DFT results

* Ga2O3, Co migration by the interstitial mechanism, β-phase, charge +3: DFT-r2SCAN (remark: r2SCAN's barrier changed by -0.31 eV from the smaller supercell to the larger, so it may not be converged in the cell's size; At the highest saddle the closed shell isn't the lowest electronic state; If the spin changes on the way, to 4 unpaired electrons, the barrier in r2SCAN in the smaller cell could be as low as 1.05 eV; In r2SCAN, in the smaller cell, this record's own spin lies at only 0.96 eV at the highest saddle of the path with 4 unpaired electrons; If the spin changes on the way, to 2 unpaired electrons, the barrier in r2SCAN could be as low as 0.83 eV; If the spin changes on the way, to 2 unpaired electrons, the barrier in HSE06 could be as low as 0.78 eV; In r2SCAN, in the smaller cell, this record's own spin lies at only 0.80 eV at the highest saddle of the path with 2 unpaired electrons; this method missed its lab check) migration barrier (along [0 1 0]) 1.86 eV
* aluminum arsenide, interstitial O (O_i) diffusion, zinc-blende, -2 charge state: DFT-r2SCAN migration barrier (in all three dimensions) 2.49 eV
* silicon carbide, interstitial Mo (Mo_i) diffusion, 3C, +1 charge state, unpaired electrons: 1: RPA+ on r2SCAN's orbitals (remark: r2SCAN's own value at that k-point differs by 0.32 eV from that with the cell's usual sampling, so the defect's levels disperse or its state differs; this method missed its lab check) migration barrier (in all three dimensions) 1.97 eV
* carbon in Fd-3m, interstitial Co (Co_i) diffusion, diamond-cubic, neutral, unpaired electrons: 1: DFT-r2SCAN migration barrier (in all three dimensions) 0.40 eV
* indium oxide, interstitial Cl (Cl_i) diffusion, bixbyite, +1 charge state: RPA+ on r2SCAN's orbitals (remark: this method missed its lab check) migration barrier (in all three dimensions) 1.54 eV
* Ti6Ba2O13 in C2/m, vacancy-mediated Ba self-diffusion, ion charge: 2, path: the easiest: r2SCAN+U on a learned potential's paths migration barrier 3.34 eV
* La2O3, B migration by the interstitial mechanism, hexagonal, charge -1, unpaired electrons: 2: DFT-r2SCAN (remark: If the spin changes on the way, to 0 unpaired electrons, the barrier in r2SCAN could be as low as 1.32 eV; If the spin changes on the way, to 0 unpaired electrons, the barrier in HSE06 could be as low as 1.39 eV; this method missed its lab check) migration barrier (within the (0 0 1) plane) 1.61 eV
* boron nitride, interstitial F (F_i) diffusion, zinc-blende, +1 charge state: DFT-r2SCAN (remark: r2SCAN's barrier changed by +0.38 eV from the smaller supercell to the larger, so it may not be converged in the cell's size; this method missed its lab check) migration barrier (in all three dimensions) 1.57 eV